Computed values

crystal & functional & remark & defect segregation energy, E$_{seg}$, from the TaN bulk to the boundary (negative for attraction) [eV] \\
\hline
diffusion of the pair of substitutional O and a vacancy on N sites along the Σ7 (21-30) twin boundary in WC-type TaN & DFT (PBEsol) & not checked against measurements & -4.18 \\